When ZrF* decomposition to Zr* + F* on Si-terminated ZrSi2(021) (axis convention c < a < b) is calculated with rev-vdW-DF2, the breaking Zr-F bond distance at the TS is 2.95 Å, the magnitude of the imaginary frequency at the transition state in the rigid-slab approximation is 92 cm⁻¹, the net adsorbate charge at the transition state from Bader analysis is 0.13 e and the ZPE correction to Ea,fwd is -0.01 eV.
We ran ωB97X-D3(BJ) on the reactant complex of the gas-phase abstraction Ru(dmbd)(CO)3 + Br → Ru(CH3C(CH2)C(CH2)CH2)(CO)3 + HBr (doublet; dmbd: 2,3-dimethylbutadiene) and found that its ΔS(298 K, 1 bar) relative to separated reactants is -101.0 J/(mol K), its Ru–Br bond length (additional bond between the reactants) is 2.53 Å, its Mayer bond order (MBO) of the additional Ru–Br bond linking the reactants is 0.81, its Hirshfeld group charge Q of the atoms originating from the first reactant is 0.32 e and its fragment spin population of reactant 1 is 0.96.
We ran rev-vdW-DF2 on the reaction TaCl* → Ta* + Cl* on Si-terminated TaSi2(10-12) precovered with 5.2 Cl per nm² (1.53 nm² cell) (remark: this method puts whole depositions too far uphill; the layer rearranges into a higher form than its reference, and a lower one may exist; the surface itself rearranges) and found that its ΔE of reaction with adsorbates at infinite separation is 1.55 eV.
We ran r2SCAN+rVV10 on the band of the O-H stretch of hydrogen-bonded OH bonded to Si (the higher in wavenumber of 2 such; one mode per cell) at the reacting site before the step O-Ru(C5H5)(CO)2* + H2O → O-Ru(OH)(CO)2* + CpH (earlier: RuCpEt(CO)2 binds at O-H and loses Et as C2H6) on hydroxylated (101) face of α-cristobalite SiO2 with 4.9 OH nm⁻² present as single silanols (1.6 nm² cell) (remark: not checked against measurements) and found that its infrared intensity per cell for polarization perpendicular to the surface is 5.8 km/mol.
When an ordered monolayer of the phosphonic acid C4H11O3P (R-PO(OH)2 → RPO3H* + H*, R = butyl, H* on a surface anion) on bare GaN(10-10) (2.43 molecules per nm², 2 per cell) is calculated with rev-vdW-DF2 (remark: protons moved, so the layer isn't quite the equation's product), the number of gauche torsions along the tails, Ng is 0 per cell, the average number of bonds between adsorbate and surface, Nb is 2 per molecule and the average adsorbate–substrate bond length d(O–Ga) is 1.86 Å.
We ran HSE06 on r2SCAN+rVV10 geometries on Ca4Hf3O10 (Ruddlesden-Popper) ((001) film at +2% biaxial strain, space group P21/c) (remark: not checked against measurements; the Ruddlesden-Popper cell can't hold tilts that may lower it) and found that its calculated band-gap energy is 6.00 eV.
We ran r2SCAN+rVV10 on a shorted capacitor of polar (Pca21) Hf0.5Zr0.5O2 (001) between Ti-ended TiN(111) electrodes (8 cation planes thick, ordered alloy, rock-salt TiN strained to fit the film, abrupt single-domain model, polarization counted from cubic fluorite, with 1/2 H added for each outermost cation at its top interface, polarized toward the top interface) (remark: not checked against measurements) and found that its out-of-plane internal field E_int in the film (positive if parallel to the polarization) is 2.6 MV/cm.
We ran r2SCAN on antipolar o-Hf0.5Zr0.5O2 (Pbca) with 3.12% Ba cation substitution compensated by 1.56% vacancies on the O sublattice (clamped to the polar phase's (001) plane at +3% biaxial strain, in its own lowest orientation, one quasi-random Zr16Hf15BaO63 cell) (remark: not checked against measurements) and found that its short lattice constant of the pseudocubic cell is 4.925 Å, its intermediate edge length of the pseudocubic cell is 5.206 Å and its pseudocubic long-axis length is 5.447 Å.
We ran CCSD(T)//ωB97X-D3(BJ) on the gas-phase ion-pair formation e⁻ + GaBr3(SMe2) → GaBr3⁻ + Me2S⁺ + e⁻ (remark: not checked against measurements) and found that its thermodynamic threshold energy at 0 K is 7.78 eV.
When an O atom (neighbours Ga at 1.86 Å (which has 4 O), Ga at 2.12 Å (5 O), In at 2.18 Å (6 O), In at 2.20 Å (6 O)) in amorphous indium gallium oxide with an atomic In:Ga ratio of 1:2 (defect-free, quenched sample 1, 1 eV broadening, energy scale calibrated to ZnO's measured peak) is calculated with r2SCAN with a full core hole (remark: such values missed their lab check; a learned potential made the glass), the E_onset (O K-edge, σ = 0.25 Mb) is 532.41 eV, the spectral centroid Ec of the oxygen K-edge absorption in the range 528 to 548 eV is 538.74 eV, the X-ray absorption peak energy Ep (O K edge, 1st of 3 peaks) is 534.4 eV, the position of the 2nd of 3 oxygen K-edge absorption peaks is 539.1 eV and the position of the 3rd of 3 oxygen K-edge X-ray absorption peaks is 544.5 eV.
We ran r2SCAN+rVV10 on Mn_3 on single-layer MoSe2 (unreacted with the surface) (remark: this method missed its lab check; rests on an intact structure that is metastable against reacting with the surface) and found that its heaped or upright minus flat-lying energy difference is 0.10 eV.
When Ru replacing Si at the coincidence heterointerface of the tetragonal polymorph of MoSi2, (110) face, and the Ti-terminated (111) face of TiN (one solute atom per 0.71 nm², matched at 4:9 surface cells, rotated by 0.1°, TiN strained by 0.9% and 0.6%) is calculated with r2SCAN (remark: this method missed its lab check; an idealized interface, with no sites tried inside the TiN; may not be fully relaxed; the conductor would break within itself first), the effect of solute on work of separation, per solute atom, Rice-Wang (positive = cohesion-enhancing, negative = embrittling), TiN-side fracture surface carrying the solute is 0.45 eV and the solute-induced change in the work of separation per unit area, with the solute left on the TiN fracture surface is 0.10 J m-2.
When the band of the antisymmetric N-C stretch of CH3 bonded to N (the lower in wavenumber of 2 such; one mode per cell) at the reacting site after the step SiMe2(NMe2)2 → SiMe2(NMe2)* + NMe2* on bare α-Al2O3(0001) (1.4 nm² cell) is calculated with PBEsol (remark: not checked against measurements; other bonds also changed, which the equation doesn't show; the product may have lower forms), the infrared intensity per cell for polarization perpendicular to the surface is 0.0 km/mol.
We ran r2SCAN on Pd migration by the interstitial mechanism in TiSi2 (space group Cmcm) (axes a < c < b) (remark: not checked against measurements) and found that its migration barrier within the (010) plane is 2.54 eV, its upper bound on the 3D migration barrier is 3.52 eV and its formation energy of the highest transition state for Pd migration, referenced to bulk Pd is 4.12 eV.
We ran r2SCAN on Ga_As near the Al2O3/In0.5Ga0.5As(001) heterointerface on the cation-terminated face (4.7 Å into the In0.5Ga0.5As from interface 2, the lower cation-terminated (001) face of In0.5Ga0.5As against Al2O3, at a site bonded to 2 Ga + 2 In) (remark: one site in one model; one charge is only metastable; the same calculation in HSE06 missed its lab check) and found that its E(-1/-2) − EV, with EV of In0.5Ga0.5As is 0.52 eV.
We ran PBE0-D3(BJ) on r2SCAN+rVV10 geometries on the reaction Mg-O + H2 → Mg-H + H-O of one molecule with one Mg-O bond in amorphous MgSiO3 (at one 2.03 Å bond picked as typical, with the attacked Mg bonded to 5 O, and the leaving O to 1 Si and 2 Mg at angles of 121° and 124° to the bond) (remark: not checked against measurements; a learned potential made the glass; the search is unsure in glasses with a metal) and found that its pre-reactive complex energy relative to the separated reactants (free molecule and empty glass) is 0.28 eV.
When the reaction CH3NH2* → CH2NH2* + H* on Al/Cu-terminated η2-CuAl(001) (axes b < c < a) is calculated with RPBE//rev-vdW-DF2 (remark: not checked against measurements), the ΔE of reaction with adsorbates at infinite separation is 0.04 eV.
When an S vacancy with 2 F atoms added near the interface between amorphous HfO2 and monolayer MoS2 (1.5 Å into the monolayer MoS2 from interface 1) is calculated with r2SCAN+rVV10 (remark: one site in one model; one charge is only metastable; the same calculation in HSE06 missed its lab check), the Et − EV (-1/-2, ML MoS2) is 1.85 eV and the Et − EV (-2/-3, ML MoS2) is 2.24 eV.
When Ca replacing Hf in monoclinic HfO2 (charge -1, spin 1/2, about C1 symmetry, nucleus: Ca with 7 O at 2.20 to 2.41 Å, part of the defect, 2.28 Å from the atom with the most spin) is calculated with r2SCAN on HSE06 geometries (remark: this charge is never the stable one; the isotropic part lacks core polarization), the ⁴³Ca Fermi-contact hyperfine constant is 2.36 MHz and the anisotropic ⁴³Ca hyperfine constant b (A∥ = a + 2b) is -0.25 MHz.
We ran r2SCAN on r2SCAN+rVV10 geometries on a C atom (in C4H13N2Si; bonded to 3 H and N; one of 4 alike) of the adsorbed product of the step SiH(NMe2)3 → SiH(NMe2)2* + NMe2* on clean (10-10) surface of wurtzite ZnO (coverage 0.75 per nm²) (remark: the product may have lower forms) and found that its C Bader charge (ground state) is 0.35 e, its atoms-in-molecules (AIM) charge on C with the core vacancy present and its charge counted is -0.78 e, its number of electrons gained by the adsorbate on core-hole formation from Bader analysis, which overestimates the charge transfer is 0.14 and its range of initial-state C 1s core-level shifts among like atoms (max − min) is 0.49 eV.
When the gas-phase dissociation YCp2H → YCp2 + H is calculated with r2SCAN-D4//ωB97X-D3(BJ) (remark: not checked against measurements), the bond strength (BDE, 0 K) is 3.08 eV.
When gaseous PS (name: phosphorus monosulfide) is calculated with binary-encounter-Bethe (BEB) theory on Hartree-Fock orbitals with an ωB97M-V threshold (remark: this method missed its lab check), the maximum total electron-impact ionization cross section is 7.27 Å².
When SiI3* → SiI2* + I* on the Ni/Si-terminated NiSi(010) surface (lattice parameters b < a < c) is calculated with harmonic transition-state theory on rev-vdW-DF2 (remark: this method missed its lab check on barriers), the log10 of the reverse reaction rate per site in s⁻¹ at unit coverages and 300 °C is 4.9.
When the reaction CH3OH* + Br* → CH3O* + HBr* on Mo(321) precovered with 6.3 Br per nm² (1.11 nm² cell) is calculated with rev-vdW-DF2 (remark: this method missed its lab check on clean surfaces' barriers; it binds differently on the clean surface), the ETS(covered) − ETS(clean), both relative to the gas phase is 0.82 eV.